| formula | space group | system | method | result |
|---|---|---|---|---|
| SnGeC | Imm2, orthorhombic | - | r2SCAN | formation energy per atom 0.6 eV atom⁻¹ |
| FeCo3PtNi3 | P4mm | +2% uniaxial strain along [001] | PBE | a-axis lattice constant 3.584 Å; c 7.310 Å; mass density 10.68 g/cc; average nearest-neighbor distance ⟨d_NN⟩ 2.523 Å; distance from nickel to the closest atom in its first coordination shell 2.516 Å; maximum first-shell Ni–neighbour separation r_max 2.623 Å |